Calculated properties

Q: What does PBE+U give for Li2BeCrO4 (C2221)?
A: The net magnetization is 0.25 μB/atom.

Task: estimate the HSE06 result for Cu$_{2}$FeSSe$_{2}$ (P3m1, no. 156) (+2% [11$\bar{2}$0] uniaxial strain).
Answer: net magnetization 0.36 μB/atom

Task: estimate the r2SCAN result for MgCoZn$_{8}$O$_{10}$ (P3m1, no. 156).
Answer: net magnetization 0.15 μB/atom

Task: estimate the revPBE result for RuNbO4 (Cmmm) (+2.4% biaxial strain in the (100) plane).
Answer: net magnetization 0.03 μB/atom

Q: What does HSEsol give for LiErSe2 (R-3m) (-1.2% biaxial strain in the (0001) plane)?
A: The net magnetization is 0.75 μB/atom.

Q: What does LDA+U give for V$_{2}$WMoTe$_{8}$ (P$\bar{6}$m2, no. 187)?
A: The net magnetization is 0.25 μB/atom.

Q: What does PBE give for Mn7FeNi8 (Fmmm) (+1% uniaxial strain along [100])?
A: The net magnetization is 2.15 μB/atom.

Q: What does LAK give for HfTiV$_{2}$O$_{8}$ (Imm2, no. 44) ((001) biaxial strain, ε = +1.6%)?
A: The net magnetization is 0.17 μB/atom.